Simulation summary

## zinc blende-type BN (110) covered by Rh (111)
r2SCAN+rVV10 results
remark: this method failed its lab check
work of separation: 2.00 J m⁻²
min(W_sep, 2γ_metal): 2.00 J m⁻²
θ_c: 105 degrees

## tetragonal YSi2 (001)/hexagonal BaAgP (10-10) junction
r2SCAN+rVV10 results
shortest film–substrate distance: 2.19 angstrom
interface dipole potential step ΔV: 0.86 eV

## In0.6875Al0.125Ga0.1875P/In0.625Ga0.375As on InP(001)
HSE06+SOC results
band offset CBM(In0.625Ga0.375As) − CBM(In0.6875Al0.125Ga0.1875P): -0.593 eV
band offset VBM(In0.6875Al0.125Ga0.1875P) − VBM(In0.625Ga0.375As): -0.421 eV
theoretical band gap of In0.6875Al0.125Ga0.1875P: 1.550 eV
theoretical band gap of In0.625Ga0.375As: 0.536 eV

## CrB-type NiB (111)/hexagonal Zr (10-11) junction
r2SCAN+rVV10 results
work of separation: 4.37 J m⁻²
shortest film–substrate distance: 2.35 angstrom
contact potential across the interface: 1.49 eV

## Ni3Si/Si (110) Schottky junction, with Sc segregation
r2SCAN with HSE06 band edges results
remark: this method failed its lab check
n-type Schottky barrier height: 0.42 eV
p-type Schottky barrier height: 0.69 eV

## PtGe/4H-SiC (0001) Schottky junction
r2SCAN with HSE06 band edges results
remark: this method failed its lab check
n-type Schottky barrier height: 1.70 eV
p-type Schottky barrier height: 1.44 eV

## Al- or Ga-site B at the Al0.25Ga0.75N-on-GaN(0001) interface, 0.71×10¹⁴ cm⁻²
DFT (r2SCAN) results
interfacial segregation energy relative to bulk GaN: 0.02 eV
interfacial segregation energy relative to bulk Al0.25Ga0.75N: 0.05 eV
band offset shift (Al0.25Ga0.75N − GaN): 0.02 eV

## SrMoO4 (001) covered by Tl (0001)
r2SCAN+rVV10 results
remark: this method failed a lab check: a work of adhesion's change between two substrates
work of separation: 0.37 J m⁻²
min(W_sep, 2γ_metal): 0.37 J m⁻²
θ_c: 102 degrees

## orthorhombic OsAs2 (010)/cubic CsCl (110) junction
r2SCAN+rVV10 results
work of separation: 0.28 J m⁻²
shortest film–substrate distance: 3.64 angstrom
interface dipole potential step ΔV: 0.66 eV

## AlAs/AlP0.125As0.875 heterojunction, pseudomorphic on GaAs(001)
HSE06+SOC results
band offset CBM(AlAs0.875P0.125) − CBM(AlAs): -0.051 eV
band offset VBM(AlAs) − VBM(AlAs0.875P0.125): 0.053 eV
theoretical band gap of AlAs: 1.971 eV
theoretical band gap of AlP0.125As0.875: 1.974 eV

## amorphous Si0.5Sm0.5O1.27N0.32 on a GaN substrate
dielectric-dependent PBE0 results
remark: a learned potential made the glass; 4f levels left out
theoretical insulator band gap: 5.434 eV

## P-3m1 CaMg2Sb2(0001) on P-4m2 InGaAs2(100) [zincblende (110)]
r2SCAN+rVV10 results
work of separation: 0.77 J m⁻²
shortest film–substrate distance: 2.56 angstrom
interface dipole potential step ΔV: -0.77 eV